Q: What does r²SCAN+rVV10 give for Pd5SbSe2 (space group I4/mmm)?
A: The formation enthalpy is -0.34 eV atom⁻¹.

In experiments on SnO2 (tetragonal, P42/mnm), the formation enthalpy is -580.7 kJ/mol (298 K).
Q: What does r2SCAN give for orthorhombic SnO2 (space group Pnma)?
A: The formation enthalpy is -1.75 eV atom⁻¹.

Q: What does r2SCAN give for monoclinic V3Sb2 (space group C2/m)?
A: The formation enthalpy is -0.24 eV atom⁻¹.

Q: What does r²SCAN+rVV10 give for triclinic Cs2CoNbS4 (space group P-1)?
A: The formation enthalpy is -1.27 eV atom⁻¹.

Q: What does r²SCAN+U give for triclinic Mo2(PO4)3 (space group P1)?
A: The formation enthalpy is -2.29 eV atom⁻¹.

Task: estimate the r2SCAN result for TiCoRhPt (space group Pmmm).
Answer: formation enthalpy -0.68 eV atom⁻¹

Q: What does r2SCAN give for rhombohedral Sc4Ru2CuAl (space group R-3m)?
A: The formation enthalpy is -0.51 eV atom⁻¹.

Q: What does r2SCAN give for orthorhombic Fe2NiPt (space group Pmmm)?
A: The formation enthalpy is -0.22 eV atom⁻¹.

Task: estimate the r2SCAN result for monoclinic Pd3AuZn8 (space group C2/m).
Answer: formation enthalpy -0.33 eV atom⁻¹

Q: What does r²SCAN+rVV10 give for orthorhombic C6H7BrN2O2 (space group Fdd2)?
A: The formation enthalpy is -0.18 eV atom⁻¹.

Q: What does r²SCAN+rVV10 give for C4H16Cl4N2O2Pd (space group P21/c)?
A: The formation enthalpy is -0.56 eV atom⁻¹.

Task: estimate the r²SCAN+U result for tetragonal BaFe2CmO5 (space group P4/mmm).
Answer: formation enthalpy -2.51 eV atom⁻¹

Q: What does r2SCAN give for Rb7N12Cl (space group R-3)?
A: The formation enthalpy is -0.36 eV atom⁻¹.

Q: What does r²SCAN+rVV10 give for hexagonal ZnC (space group P6_3/mmc)?
A: The formation enthalpy is 0.09 eV atom⁻¹.

Q: What does r2SCAN give for trigonal YMgRh2Ge2 (space group P-3m1)?
A: The formation enthalpy is -0.83 eV atom⁻¹.

Task: estimate the r2SCAN result for orthorhombic Y3ScGa2 (space group Ibam).
Answer: formation enthalpy -0.50 eV atom⁻¹

Q: What does r2SCAN give for YAgGe2S6 (space group C2/c)?
A: The formation enthalpy is -0.82 eV atom⁻¹.

Task: estimate the r2SCAN result for monoclinic Ba2TeO5 (space group C2).
Answer: formation enthalpy -2.20 eV atom⁻¹

Q: What does r2SCAN give for tetragonal Sc5Co2Pt (space group I4/mcm)?
A: The formation enthalpy is -0.49 eV atom⁻¹.

Task: estimate the r2SCAN result for LiSm2MnS5 (space group Cmc21).
Answer: formation enthalpy -1.85 eV atom⁻¹

Task: estimate the r²SCAN+rVV10 result for orthorhombic RbCeAuTe3 (space group Cmcm).
Answer: formation enthalpy -1.13 eV atom⁻¹

Task: estimate the r²SCAN+rVV10 result for hexagonal K6NbP4 (space group P6_3mc).
Answer: formation enthalpy -0.58 eV atom⁻¹

Task: estimate the r²SCAN+rVV10 result for monoclinic SrGe2Br6 (space group P2_1/c).
Answer: formation enthalpy -1.14 eV atom⁻¹

Q: What does r2SCAN give for trigonal SrPaNbO6 (space group P-31c)?
A: The formation enthalpy is -3.40 eV atom⁻¹.

Q: What does r²SCAN+rVV10 give for monoclinic VTe4Br (space group C2/c)?
A: The formation enthalpy is -0.32 eV atom⁻¹.

Q: What does r2SCAN give for tetragonal Mg6PtGa (space group I4/mmm)?
A: The formation enthalpy is -0.27 eV atom⁻¹.

Q: What does r2SCAN give for LaRh3Sb (space group Imma)?
A: The formation enthalpy is -0.64 eV atom⁻¹.

Task: estimate the r2SCAN result for cubic La12Co6Te (space group Im-3).
Answer: formation enthalpy -0.17 eV atom⁻¹

Task: estimate the r2SCAN result for ZrCoPdZn (space group F-43m).
Answer: formation enthalpy -0.44 eV atom⁻¹

Q: What does r²SCAN+rVV10 give for triclinic Ta3S8Br6 (space group P-1)?
A: The formation enthalpy is -0.84 eV atom⁻¹.

Task: estimate the r²SCAN+rVV10 result for tetragonal K2YbMgBi2 (space group P-4m2).
Answer: formation enthalpy -0.72 eV atom⁻¹

Q: What does r2SCAN give for Y8PtAu2 (space group C2/m)?
A: The formation enthalpy is -0.60 eV atom⁻¹.